crystal; symmetry; system; functional; result; experimental value
CuPt-ordered InGaAs2; -; -1.5% isotropic strain within the (0001) plane; PBEsol0; calculated smallest direct gap 0.748 eV; unstrained Ga0.5In0.5As (alloy, F-43m): band gap 0.81 eV
NaPt3Al; P6/mmm; -; PW91; formation energy -0.6 eV/atom; -
Ag3Au; P4/mmm; -; r²SCAN; density of states within about 0.2 eV of the Fermi level 0.239 states/eV per atom; -
MoW2N3; P-62c; -1% biaxial strain in the (11-20) plane; vdW-DF; density of states within about 0.4 eV of the Fermi level 0.540 states/eV per atom; -